Computed values

With B3LYP-D4/C-PCM, we obtain for the second transition state in the aqueous cleavage of the Si-Si bond of Si(SiH3)2(OH)-SiH3 (a cluster model of silicon) by HF2⁻ (6 further explicit waters, etchant at 1 mol/L, associative path; at this point: Si-Si breaks and H transfer) a Si-Si distance (bond to the leaving group) of 3.755 Å and a magnitude of the imaginary frequency of 36 cm-1.

Calculations on the gas-phase dissociative electron attachment e⁻ + AlCl(AsH3) → Al(AsH3) + Cl⁻ with r²SCAN-D4//ωB97X-D3(BJ) (remark: not checked against measurements) yield a thermochemical threshold energy at 0 K of 1.34 eV.

Calculations on aqueous H2O2 oxidation of the Ge–H bond in the SiGe model cluster GeH2(SiH3)–H (3 further explicit waters, etchant at 1 mol/L, one-step oxidation) with ωB97M-V/SMD//B3LYP-D4 (remark: this method missed its lab check) yield a Gibbs energy of the reactant complex relative to the separated reactants (25 °C) of 28.3 kJ/mol and a Gibbs energy of the product complex relative to the separated reactants (25 °C) of -334.9 kJ/mol.

With rev-vdW-DF2, we obtain for SiCl3OH adsorbed at the Ru/Si-terminated (110) face of CsCl-type RuSi a shortest bond from adsorbate Cl to surface Ru of 2.73 Å, a O-H bond length within the adsorbate of 0.99 Å, a O-Si bond length within the adsorbate of 1.61 Å and a longest Si-Cl bond length within the adsorbate of 2.08 Å.

With r²SCAN on HSE06 geometries, we obtain for a defect pair of a Hf-on-In substitution and an O interstitial (Hf_In–O_i) in InGaZnO4 (space group #10) (Ga and Zn ordered in rows, charge +2, spin 1/2, on the In site with 6 O at a mean 2.19 Å, about Cs symmetry, nucleus: Hf with 7 O at 2.04 to 2.30 Å, part of the defect, 2.3 Å from the atom with the most spin) (remark: the isotropic part lacks core polarization) an isotropic ¹⁷⁷Hf hyperfine coupling a of -8.07 MHz and an axial ¹⁷⁷Hf hyperfine coupling b (A∥ = a + 2b) of -0.64 MHz.

With optB88-vdW//r²SCAN+rVV10, we obtain for the reaction HfCl4 → HfCl4* (between the inhibitors) at a full inhibitor layer of ethanol (bound by EtOH → C2H5O* + ½ H2; 5.7 per nm²) on bare Ru(0001) (1.57 nm² cell) (remark: not checked against measurements; the inhibitors move aside, over an unknown barrier; the top may be a constrained point on the way into the layer) a transition-state energy (relative to the separated reactants) of -0.22 eV and an activation barrier (from the adsorbed state) of 0.10 eV.

Calculations on non-polar orthorhombic (Pbcn) Hf0.5Zr0.5O2 with Ga on 3.12% of the cation sites and F on 1.56% of the anion sites (stress-free, one quasi-random Zr16Hf15GaO63F cell) with r2SCAN (remark: not checked against measurements) yield a shortest edge of the pseudocubic cell of 4.940 Å, a middle edge of the pseudocubic cell of 5.218 Å and a longest edge of the pseudocubic cell of 5.724 Å.

Calculations on Hf0.5Zr0.5O2:Y (Pca2₁, 6.25% cation-site substitution, 1.56% of O sites vacant for charge balance) ((111) film at +1% biaxial strain, one quasi-random Hf15Zr15Y2O63 cell, single domain, axis 1 the long one and 3 along the polarization as counted from fluorite) with r2SCAN (remark: not checked against measurements) yield an elastic constant C11 of 320 GPa, an elastic constant C22 of 376 GPa, an elastic constant C33 of 376 GPa, an elastic constant C23 of 120 GPa, an elastic constant C13 of 92 GPa and an elastic constant C12 of 121 GPa.

With HSE06 on r²SCAN geometries, we obtain for an O atom (bonded to 4 In at 2.12 to 2.40 Å) in amorphous In-Ga-Zn-O (In:Ga:Zn = 4:1:1) (defect-free, quenched sample 4) (remark: such values missed their lab check; a learned potential made the glass) a quadrupole coupling C_Q of ¹⁷O of 2.67 MHz.

With ωB97M-V//PBE0-D3(BJ), we obtain for the gas-phase reaction SiMe3(acac) → SiMe2(acac) + Me (acac: acetylacetonato) a bond dissociation enthalpy at 298 K of 184.3 kJ/mol, a Gibbs energy of reaction at 298 K and 1 bar of 144 kJ/mol, a Gibbs energy of reaction at 500 K and 1 bar of 114 kJ/mol and a Gibbs energy of reaction at 700 K and 1 bar of 83 kJ/mol.

Calculations on the vacancy-mediated Pd self-diffusion jump in Pd2Al3 (space group #164) (2.93 Å jump with fractional vector 0.33, 0.67, -0.31) with PBEsol (remark: not checked against measurements) yield an energy barrier of 2.43 eV.

Calculations on CH3CH(CH2)NC(CH2)N adsorbed on NiSi(111) exposing both Ni and Si atoms with r²SCAN+rVV10//rev-vdW-DF2 (remark: the same calculation in rev-vdW-DF2 missed its lab check) yield a formation energy (against CH4(g), NH3(g) and H2(g)) of 4.01 eV.

With transition-state theory with Eckart tunneling on PW6B95-D3(BJ)//ωB97X-D3(BJ), we obtain for the gas-phase addition MoO2F2 + HCHO → Mo(HCOO)(OH)F2 (remark: not checked against measurements; needs a change of spin, so may be far slower; may be far slower at low pressure) a log10 of the rate constant in cm³ molecule⁻¹ s⁻¹ (100 °C, singlet path, high-pressure limit) of -38.9, a log10 of the rate constant in cm³ molecule⁻¹ s⁻¹ (200 °C, singlet path, high-pressure limit) of -34.3, a log10 of the rate constant in cm³ molecule⁻¹ s⁻¹ (300 °C, singlet path, high-pressure limit) of -31.1 and a log10 of the rate constant in cm³ molecule⁻¹ s⁻¹ (400 °C, singlet path, high-pressure limit) of -28.7.

With PBE0-D3(BJ)//ωB97X-D3(BJ), we obtain for the gas-phase dissociation WO(OMe)2 → W(OMe)2 + O (remark: not checked against measurements; a ground state's spin is unsure) a bond dissociation energy at 0 K of 7.33 eV.

With r²SCAN+rVV10, we obtain for a surface Mo atom (bonded to O and 10 Mo, and to Cl of the adsorbate; 1.1 Å below the adsorbate-free surface's top heavy atom; one of 2 alike) beside reacted SiHCl3 (split into Cl2HSi (on O) and Cl (on Mo)) on Mo(110), with half a layer of O in threefold hollows (2×1) (coverage 0.89 per nm²) (remark: other products may be lower) a bond length Mo-O of 2.07 Å, a shortest bond length Mo-Mo of 2.61 Å, a longest bond length Mo-Mo of 3.23 Å and a bond length Mo-Cl (to the adsorbate) of 2.65 Å.

Calculations on the fourth transition state in the aqueous cleavage of the Si-O bond of SiF3-OAs(OH)2 (a cluster model of arsenic-doped oxide) by H3PO4 (3 further explicit waters, etchant at 1 mol/L, associative path; at this point: Si-O breaks) with ωB97M-V/SMD//B3LYP-D4 yield a Si-O Wiberg bond order (bond to the leaving group) of 0.07, an intrinsic atomic orbital charge on the central Si of 2.02 e and an intrinsic atomic orbital charge on the leaving O of -0.79 e.

Calculations on Sr on Ga's site in beta-Ga2O3 (space group C2/m) (on the 4i site with 6 O neighbours at a mean 2.00 Å, in the growth that favours it most, with chemical potentials relative to the elements of -5.75 eV for Sr and -3.57 eV for Ga) with r²SCAN with HSE06 band edges (remark: not converged with the cell's size; not checked against measurements) yield a formation energy with Fermi level at valence band top (charge +1) of 4.51 eV, a formation energy with Fermi level at valence band top (charge -1) of 5.35 eV and a formation energy with Fermi level in mid gap of 3.25 eV.

Calculations on an O vacancy near the interface of Al2O3 on As-terminated GaAs(001) (1.8 Å into the amorphous Al2O3 from interface 1, the upper As-terminated (001) face of GaAs against Al2O3, total charge +1, reaction: H in the O vacancy → the vacancy + H on a nearby anion) with r2SCAN (remark: one path at one site in one model; not checked against measurements) yield a forward barrier of 2.01 eV, a reverse barrier of 0.81 eV and a reaction energy (final less initial state) of 1.19 eV.

With r2SCAN, we obtain for vanadium (V, which isn't a vacancy) on Hf's site in monoclinic HfO2 (space group P21/c) (charge +1) (remark: such values missed their lab check) an initial-state O 1s binding-energy shift from the perfect crystal (one atom 2.4 Å from the defect's centre, the higher in value of 2 sorts there) of 0.09 eV, an initial-state O 1s binding-energy shift from the perfect crystal (one atom 3.7 Å from the defect's centre) of 0.21 eV and an initial-state O 1s binding-energy shift from the perfect crystal (one atom 4.3 Å from the defect's centre) of 0.40 eV.

Calculations on an In atom (bonded to 6 O; 3.03 Å from the defect) at interstitial H (charge +1; as a hydroxyl; nearest metals Zn at 2.4 Å, In at 2.4 Å, In at 2.7 Å, In at 2.8 Å and In at 3.0 Å) in amorphous In-Ga-Zn-O (In:Ga:Zn = 4:2:3) with r2SCAN (remark: not checked against measurements; a learned potential made the glass; without the cell's charged background, about 0.2 eV higher per unit of positive charge; with the core hole its sign may differ) yield an initial-state In 1s binding-energy shift (relative to its element's mean in the defect-free film) of -0.13 eV and an initial-state In 1s binding-energy shift (relative to the same atom without the defect) of 0.30 eV.

With r²SCAN-D4//ωB97X-D3(BJ), we obtain for gaseous MoMe(CO)⁻ (quintet, anion of: carbonyl(methyl)molybdenum) (remark: a ground state's spin is unsure) an electronic energy of the triplet relative to the quintet of -0.03 eV.

Calculations on the Te + Lu system (two neutral atoms in free space) (lowest electronic state found, head-on collision, by centre-of-mass energy) with scalar-relativistic PBE0 (remark: not checked against measurements) yield a distance of closest approach (at 1000 eV) of 0.737 Å and a distance of closest approach (at 3000 eV) of 0.543 Å.

Calculations on the surface dissociation step O2(ad) → 2 O(ad) on rhodium(111) with a pre-existing chlorine coverage of 4.0 atoms per nm² (1.01 nm² cell) with r²SCAN+rVV10//rev-vdW-DF2 (remark: the same calculation in rev-vdW-DF2 missed its lab check on clean surfaces' barriers; the slab's lower magnetic state isn't used) yield an activation barrier from the adsorbed reactant of 0.25 eV, a reverse activation barrier from the separately adsorbed products of 2.61 eV and an energy of the transition state less that on the clean surface, both relative to the gas of 0.32 eV.

With BEEF-vdW on rescaled rev-vdW-DF2 geometries, we obtain for a single O-for-Si substitution in the terminating Co/Si plane of CoSi2(110) (O relaxes off the site) (remark: the same calculation in rev-vdW-DF2 missed its lab check on pure metals; metastable, as the impurity lies lower away from the site) a substitution energy (O taken from gaseous H2O minus H2, Si returned to solid Si) of 1.11 eV and a segregation energy (from the like site 3.8 Å deep, negative if this site is favored) of -1.72 eV.